monoclinic CoMo2S4 (C2/m), +2% biaxial strain in the (010) plane / LDA / density of states within about 0.2 eV of the Fermi level 0.513 states/eV per atom
trigonal WNbSe4 (P-3m1) / PET-OMat-S (machine-learned potential) (remark: doubtful: it includes the strain energy of another functional's geometry) / energy of formation -0.66 eV per atom
β-tridymite silicon dioxide (P6_3/mmc), +0.8% biaxial strain in the (10-10) plane / BKS (force field) / energy relative to the unstrained cell 1.650 meV/atom / mean in-plane stress, positive in tension 1.945 GPa
orthorhombic CoRhRuNb (Pmmm), +3% biaxial strain in the (001) plane / GGA-PBEsol / density of states within about 0.2 eV of the Fermi level 0.959 states/eV per atom / mean Fermi velocity 3.775 10⁵ m/s / energy relative to the unstrained cell 29.63 meV/atom / mean in-plane stress, positive in tension 11.64 GPa